DFT results

[r2SCAN+rVV10] AgInO (#123): density of states within about 0.2 eV of the Fermi energy = 0.158 states/eV per atom, ⟨v_F⟩ = 7.048 10⁵ m/s, elastic tensor component C11 = 97.48 GPa, elastic tensor component C12 = 86.29 GPa, elastic tensor component C13 = 55.33 GPa, elastic tensor component C33 = 225.8 GPa
[DFT (PBEsol)] NbSiC2 (P3m1): density of states within about 0.2 eV of the Fermi energy = 0.248 states/eV per atom, Voigt–Reuss–Hill shear modulus = 71.47 GPa, E_VRH = 192.1 GPa, elastic tensor component C11 = 349.7 GPa, elastic tensor component C12 = 108.3 GPa, elastic tensor component C13 = 136.9 GPa
[DFT (PBE)] Ni3Al4 (C2/m): density of states within about 0.2 eV of the Fermi energy = 0.506 states/eV per atom
[SCAN] N2NbTa (#44): density of states within about 0.2 eV of the Fermi energy = 0.048 states/eV per atom
[DFT (PBEsol)] Ni3Ru (#59), shear strain of +2.25% between the [001] and [100] directions: density of states within about 0.2 eV of the Fermi energy = 1.811 states/eV per atom, energy difference ΔE with respect to the unstrained lattice = 1.257 meV per atom, tangential stress = 1.591 GPa
[PW91] dhcp Cu: density of states within about 0.2 eV of the Fermi energy = 0.306 states/eV per atom, ⟨v_F⟩ = 9.822 10⁵ m/s
[DFT (PBE)] AgFeO4Pd2 (#12), -3% equibiaxial strain in (001): density of states within about 0.2 eV of the Fermi energy = 0.572 states/eV per atom, spin polarization around the Fermi energy = -20.14 %, maximum spin magnetic moment on a single atom = 1.779 Bohr magnetons
[r2SCAN+rVV10] NbS2Se2W, two-dimensional crystal, biaxial in-plane strain ε = +1.5%: density of states within about 0.2 eV of the Fermi energy = 0.517 states/eV per atom